Formula, Space group, Functional, Result
monoclinic MgCoGa2 intermetallic, P21/c, DFT-r2SCAN, Mg-site Vzz -1.18 ×10²¹ V/m²; electric field gradient asymmetry η at the magnesium nucleus 0.32; unsigned quadrupole coupling constant (QCC) of Mg 5.70 MHz; frequency of the uppermost Mg NQR line 1.68 MHz; Co-site Vzz 1.74 ×10²¹ V/m²; electric field gradient asymmetry η at the cobalt nucleus 0.41
tetragonal Sr2AgAu3Bi4 intermetallic, P-4m2, r²SCAN+rVV10, Sr-site Vzz 1.35 ×10²¹ V/m²; electric field gradient asymmetry η at the strontium nucleus 0.21; unsigned quadrupole coupling constant (QCC) of Sr 9.95 MHz; frequency of the uppermost Sr NQR line 1.65 MHz; Ag-site Vzz -3.19 ×10²¹ V/m²; electric field gradient asymmetry η at the silver nucleus 0.00
MgPd6Ga5, Cmmm, DFT-r2SCAN, Mg-site Vzz 0.12 ×10²¹ V/m²; electric field gradient asymmetry η at the magnesium nucleus 0.34; unsigned quadrupole coupling constant (QCC) of Mg 0.564 MHz; frequency of the uppermost Mg NQR line 0.166 MHz
Sr2YWO6, P21/c, r²SCAN+U, Sr-site Vzz -4.92 ×10²¹ V/m²; electric field gradient asymmetry η at the strontium nucleus 0.49; unsigned quadrupole coupling constant (QCC) of Sr 36.3 MHz; frequency of the uppermost Sr NQR line 5.93 MHz; Y-site Vzz 4.70 ×10²¹ V/m²; electric field gradient asymmetry η at the yttrium nucleus 0.31
Ca2RhTiO6, P21/c, DFT-r2SCAN, Ti-site Vzz -0.67 ×10²¹ V/m²; electric field gradient asymmetry η at the titanium nucleus 0.80; unsigned quadrupole coupling constant (QCC) of Ti 3.99 MHz; frequency of the uppermost Ti NQR line 0.796 MHz
monoclinic barium titanium molybdenum oxide (Ba3Ti2MoO9), C2/m, r²SCAN+U, Ti-site Vzz -1.52 ×10²¹ V/m²; electric field gradient asymmetry η at the titanium nucleus 0.02; unsigned quadrupole coupling constant (QCC) of Ti 9.10 MHz; frequency of the uppermost Ti NQR line 1.95 MHz; Mo-site Vzz -8.16 ×10²¹ V/m²; electric field gradient asymmetry η at the molybdenum nucleus 0.01
LaCu2Ga2, I4/mmm, DFT-r2SCAN, La-site Vzz 7.35 ×10²¹ V/m²; electric field gradient asymmetry η at the lanthanum nucleus 0.00; unsigned quadrupole coupling constant (QCC) of La 36.6 MHz; frequency of the uppermost La NQR line 7.85 MHz; Cu-site Vzz -1.23 ×10²¹ V/m²; electric field gradient asymmetry η at the copper nucleus 0.00
monoclinic Sr5Ni2Zn5 intermetallic, C2/m, DFT-r2SCAN, Ni-site Vzz 1.47 ×10²¹ V/m²; electric field gradient asymmetry η at the nickel nucleus 0.09; unsigned quadrupole coupling constant (QCC) of Ni 5.77 MHz; frequency of the uppermost Ni NQR line 2.89 MHz
ScMg3Zn4, I4/mmm, DFT-r2SCAN, Sc-site Vzz -0.58 ×10²¹ V/m²; electric field gradient asymmetry η at the scandium nucleus 0.00; unsigned quadrupole coupling constant (QCC) of Sc 3.07 MHz; frequency of the uppermost Sc NQR line 0.659 MHz; Zn-site Vzz -1.38 ×10²¹ V/m²; electric field gradient asymmetry η at the zinc nucleus 0.12
orthorhombic lanthanum zirconium selenide (LaZrSe3), Cmcm, r²SCAN+rVV10, La-site Vzz -5.56 ×10²¹ V/m²; electric field gradient asymmetry η at the lanthanum nucleus 0.27; unsigned quadrupole coupling constant (QCC) of La 27.7 MHz; frequency of the uppermost La NQR line 5.89 MHz; Zr-site Vzz -3.32 ×10²¹ V/m²; electric field gradient asymmetry η at the zirconium nucleus 0.42
TiTaMo6, P4/mmm, DFT-r2SCAN, Ti-site Vzz 0.19 ×10²¹ V/m²; electric field gradient asymmetry η at the titanium nucleus 0.00; unsigned quadrupole coupling constant (QCC) of Ti 1.14 MHz; frequency of the uppermost Ti NQR line 0.244 MHz; Ta-site Vzz -1.01 ×10²¹ V/m²; electric field gradient asymmetry η at the tantalum nucleus 0.00
trigonal V2Mn4Al3 intermetallic, P-3m1, DFT-r2SCAN, V-site Vzz 1.35 ×10²¹ V/m²; electric field gradient asymmetry η at the vanadium nucleus 0.00; unsigned quadrupole coupling constant (QCC) of V 1.69 MHz; frequency of the uppermost V NQR line 0.363 MHz